{"formula": "Al₄GaN₅", "sg": "I4/m", "case": "uniaxially strained by +0.5% along [001]", "xc": "DD-r²SCANH", "computed smallest direct gap [eV]": 5.883}
{"formula": "Ga₂NaLiS₄", "sg": "I4̄", "xc": "optB86b-vdW", "mean electron effective mass [electron masses]": 0.33}
{"formula": "GeSi₇", "sg": "I4̄2m", "case": "(001) plane strained biaxially by +3%", "xc": "HSE03", "computed smallest direct gap [eV]": 0.669}
{"formula": "CdCN₂", "sg": "R3̄m", "case": "uniaxially strained by -1.5% along [112̄0]", "xc": "HISS", "computed smallest direct gap [eV]": 4.343}
{"formula": "Pb₂SrBaO₆", "sg": "Imm2", "xc": "HSE", "computed smallest direct gap [eV]": 0.874}
{"formula": "La₂O₂Se", "sg": "I4/mmm", "xc": "GGA-PBEsol", "lowest optical phonon at the zone centre (negative if imaginary) [cm⁻¹]": 76.26, "mean lattice thermal conductivity at 300 K [W/(m K)]": 9.108, "lattice thermal conductivity across the c axis at 300 K [W/(m K)]": 11.31, "lattice thermal conductivity along the c axis at 300 K [W/(m K)]": 4.702, "mean lattice thermal conductivity at 300 K with a single isotope of each element [W/(m K)]": 9.284}
{"formula": "Y2ZnGa", "sg": "Immm", "xc": "r²SCAN", "volume [Å³ per atom]": 22.6}
{"formula": "Na6OTe2", "sg": "P-3m1", "xc": "GGA-PBEsol", "remark": "doubtful: two programs disagree under PBEsol", "lowest optical phonon at the zone centre (negative if imaginary) [cm⁻¹]": 40.10}